Calculated properties

crystal  symmetry  functional  CCSD(T) lattice energy [kJ mol⁻¹]
monoclinic CF₄  C2/c  CCSD(T) on pairs of molecules (with Hartree-Fock, MP2 and D4 for the rest)  18.0